DFT results

Calculations on Hg3AsS4Br in P63mc with DFT-PBEsol yield a length of lattice vector a of 7.441 Å and a lattice parameter c of 9.304 Å. As measured, it has a = 7.43, c = 9.364 Å (hexagonal).